Computed values

According to OFR2, ZrGe$_{2}$N$_{4}$ in R3m has a calculated width of the largest electronic gap close to E$_{F}$ of 0.886 eV and a calculated HOMO-LUMO gap of 0.886 eV. At the r2SCAN+SOC level, NbMo5 in C2/m shows a density of states N(E) averaged over approximately E$_{F}$ ± 0.4 eV of 0.543 states/eV per atom. At the hybrid DFT (HSE06) level, boron replacing gallium (next to 4 N) in Ga$_{5}$AlN$_{4}$P$_{2}$ in R3 (1 out of 10) shows a calculated width of the largest electronic gap close to E$_{F}$ of 1.549 eV and a calculated HOMO-LUMO gap of 1.549 eV. According to PET-OMat-S (machine-learned potential), NiCuAl(001) in Cmcm (film thickness 5.7 Å) has a γ$_{surf}$ of 1.79 J/m2. According to DFT (PBEsol), sodium tetrachlorogallate (NaGaCl$_{4}$) in P2$_{1}$2$_{1}$2$_{1}$ has a lattice parameter along the a axis of 6.164 Å, a cell parameter along the b axis of 9.805 Å and a c-axis length of 10.37 Å. According to DFT (PBEsol), Ti$_{5}$In$_{6}$(001) in Immm (film thickness 19.8 Å) has a WF of 3.97 eV. According to DFT (r2SCAN), SrMg$_{2}$PtSi in I4mm has a density of states N(E) averaged over approximately E$_{F}$ ± 0.4 eV of 0.390 states/eV per atom. At the DFT (r2SCAN) level, Ba$_{2}$NiP(11-20) in R3m (film thickness 6.1 Å) shows a WF of 2.06 eV. According to r2SCAN+rVV10, a neutral molybdenum vacancy (site 1 of 3) in TaMo$_{3}$Se$_{4}$Te$_{4}$ in Cm (24 atoms per supercell) has a density of states N(E) averaged over approximately E$_{F}$ ± 0.4 eV of 0.455 states/eV per atom. At the DFT (PBEsol) level, ordered AlP$_{0.75}$As$_{0.25}$(11-20) in P3m1 (film thickness 7.8 Å) shows an E$_{vac}$ − E$_{CBM}$ of 4.04 eV. According to LDA (VWN), Nb5Mo in P4/mmm has a density of states N(E) averaged over approximately E$_{F}$ ± 0.4 eV of 1.208 states/eV per atom. At the SOGGA level, K$_{3}$LaBr$_{6}$(11-20) in R-3 (film thickness 16.5 Å) shows an E$_{vac}$ − E$_{CBM}$ of 2.88 eV. At the TASK level, La substituting for Ba (16-fold site) in Ba5Al6 in P-6m2 (1 in 15) shows a density of states N(E) averaged over approximately E$_{F}$ ± 0.4 eV of 0.566 states/eV per atom. At the DFT (LDA) level, CrRh in Cmmm (remark: doubtful: it includes the strain energy of another functional's geometry) shows an E$_{form}$ of -0.06 eV per atom. According to EAM (force field), the (110) surface of Fe3Co3Ni in I4mm (8.7 Å film) has a γ$_{surf}$ of 1.82 J/m2. At the HSE06+D3 level, a two-dimensional crystal of Bi$_{2}$SSe$_{2}$ in R3m (1L) shows a nearest-neighbor distance averaged over all atoms of 2.836 Å, an out-of-plane distance between the outermost atoms of 6.847 Å and a lattice parameter along the a axis of 4.086 Å.